Calculations on Lu5NiPb3 (P63/mcm, no. 193) with DFT (r2SCAN) yield an average QTAIM charge of Lu of 1.45 e, an average QTAIM charge of Ni of -1.67 e and an average QTAIM charge of Pb of -1.87 e. Calculations on NASICON NaTi2(PO4)3 with DFT (r2SCAN) yield a conduction-band effective mass of 15.00 m0. With r2SCAN+rVV10 shifted to the HSE06 gap, we obtain for Sr2CaTe3 (P-3m1, no. 164) a long-wavelength limit of the optical refractive index n∞ of 2.35, an ε∞ of 5.54, an index of refraction at 589 nm of 2.52, a long-wavelength birefringence of 0.002, a birefringence at a wavelength of 589 nm of 0.003 and an optical absorption edge at 1 μm⁻¹ (direct transitions only) of 3.31 eV. Calculations on Hf2TaC2 (C2/c, no. 15) with DFT (r2SCAN) yield a Bader volume averaged over Hf sites of 14.3 Å3, a Bader volume averaged over Ta sites of 16.3 Å3 and a Bader volume averaged over C sites of 13.2 Å3.